Calculated properties

[PBEsol on r2SCAN geometries] AlF3, struck F lattice atom, α-AlF3, CN = 2 (Al), 176 atoms, 0 K, knock-on ~3° from [-1010], 78° from the closest bond, miss distance 0.2 Å to the F atom 3.4 Å in front, one MD run with 20.6 eV PKA energy (remark: not checked against measurements): trajectory maximum of E_pot − E_pot(perfect crystal) = 13.64 eV
[r2SCAN] SiO2, struck Si lattice atom, low-quartz structure, supercell of 180 atoms at 0 K, struck atom bound to 4 O and launched with 35.7 eV along [0.27 -1 0.73 -0.64], 49° from the vector to a bonded atom, O at forward distance 3.3 Å and lateral offset 1.2 Å, one simulation (remark: not checked against measurements): trajectory maximum of E_pot − E_pot(perfect crystal) = 29.17 eV
[RPBE on r2SCAN geometries] ordered In0.5Ga0.5As, struck As lattice atom, zinc blende, CuAu-type order, NN shell 2 Ga + 2 In, N = 144 atoms, 0 K, recoil at ~3° to [1-11] and 5° to the nearest bond, impact parameter 0.2 Å w.r.t. the Ga atom 2.5 Å ahead, one trajectory, E_recoil = 9.95 eV (remark: not checked against measurements): trajectory maximum of E_pot − E_pot(perfect crystal) = 6.89 eV
[r2SCAN molecular dynamics] AlAs in F-43m, recoiling As atom, bonded to 4 Al, 144-atom cell at 0 K, kicked along [0.17 -1 0.01], 48° from pointing at a bonded neighbour, on a line that passes 1.6 Å from the Al atom 4.4 Å ahead, one trajectory after a recoil of 17.2 eV: potential energy relative to the perfect crystal at 61.28 fs = 10.49 eV, potential energy relative to the perfect crystal at 93.47 fs = 12.08 eV, potential energy relative to the perfect crystal at 137.3 fs = 12.97 eV, potential energy relative to the perfect crystal at 200.6 fs = 11.86 eV, potential energy relative to the perfect crystal at 302.87 fs = 12.26 eV, potential energy relative to the perfect crystal at 453.83 fs = 10.83 eV
[HSE06 on r2SCAN geometries] WSe2, struck Se lattice atom, 2H polytype, 3-fold W-coordinated, 150-atom supercell at 0 K, r2SCAN+rVV10 lattice constants, recoil ~3° off a bond axis, pointing away from that neighbour, 98° from the nearest bond direction, 133° from the c axis, impact parameter 2.3 Å to the Se atom 3.0 Å ahead, single trajectory at a 10.9 eV recoil (remark: not checked against measurements): trajectory maximum of E_pot − E_pot(perfect crystal) = 9.63 eV
[r2SCAN molecular dynamics] GaP in F-43m, recoiling P atom, bonded to 4 Ga, 144-atom cell at 0 K, kicked about 3° off [111], 68° from pointing at a bonded neighbour, on a line that passes 2.0 Å from the Ga atom 4.0 Å ahead, one trajectory after a recoil of 11.9 eV: potential energy relative to the perfect crystal at 3.93 fs = 0.55 eV, potential energy relative to the perfect crystal at 5.27 fs = 0.88 eV, potential energy relative to the perfect crystal at 8 fs = 1.59 eV, potential energy relative to the perfect crystal at 12.29 fs = 2.56 eV, potential energy relative to the perfect crystal at 18.35 fs = 3.77 eV, potential energy relative to the perfect crystal at 26.82 fs = 6.20 eV